Simulation summary

| Compound | Case | Method | Remark | Reaction energy E_rxn, non-interacting separate adsorbates [eV] |
|---|---|---|---|---|
| BH2Cl(ads) → BH2(ads) + Cl(ads) on the Mo(110) surface | - | RPBE//rev-vdW-DF2 | not checked against measurements | -0.82 |
| the reaction Me-amd* + NH3* → HMe-amd* + NH2* on Ru(0001) | HMe-amd: N,N'-dimethylacetamidine, Me-amd: N,N'-dimethylacetamidinate | rev-vdW-DF2 | not checked against measurements | 0.17 |